Simulation summary

## monoclinic GaAl3P3As (space group Cm), biaxially strained by +2% in the (001) plane, cell otherwise fixed
DFT-PBEsol results
orientationally averaged effective hole mass (harmonic average): 0.255 m_e
E_strained − E_unstrained: 9.559 meV per atom
average in-plane stress (σxx + σyy)/2 (tensile > 0): 3.573 GPa

## HfSe2, 2D sheet
LDA (VWN) results
orientationally averaged effective hole mass (harmonic average): 0.160 m_e

## rhombohedral Zr3Ge3N8 (space group R3)
DFT-PBE results
orientationally averaged effective hole mass (harmonic average): 1.362 m_e

## SnGeBi4S8 (space group C2/m)
rev-vdW-DF2 results
orientationally averaged effective hole mass (harmonic average): 0.477 m_e